Simulation summary

Q: What does HSE06 give for the selenium–vacancy pair (Se(Si)–V(Si)) in c-Si (net spin 2 μB at charge 0 and 1 μB at charge -1) (remark: the spin is unsure)?
A: The (−1/0) charge transition level above the VBM is 1.03 eV and the (−1/0) charge transition level below the CBM is 0.11 eV.

Q: What does HSE06 give for Ta on Si's site in 4H-SiC (P63mc) (on the 2a site with 4 C neighbours at a mean 1.88 Å) (remark: spin-orbit coupling matters here, and is left out; less sure for a partly filled d or f shell; a lower state may be missing; the host's gap may be too narrow)?
A: The (0/+1) charge transition level above the VBM is 2.51 eV and the (0/+1) charge transition level below the CBM is 0.63 eV.

Task: estimate the r²SCAN+rVV10 with spin–orbit coupling result for substrate-free 1L 2H-MoS2 with one H adatom (remark: such values missed their lab check).
Answer: (0/+1) charge transition level above the VBM 0.99 eV, (0/+1) charge transition level below the CBM 0.74 eV, vacuum-aligned ε(+1/0) -5.13 eV, (−1/0) charge transition level above the VBM 1.79 eV, (−1/0) charge transition level below the CBM -0.07 eV and vacuum-aligned ε(0/-1) -4.33 eV

Q: What does G₀W₀@r²SCAN + r²SCAN relaxation energies give for Be on Hf's site in monoclinic HfO2 (P21/c) (remark: the host's gap may be too narrow; the carriers probably lie mostly on the host's atoms; not converged with the cell's size; not checked against measurements)?
A: The (+1/+2) charge transition level above the VBM is 1.12 eV.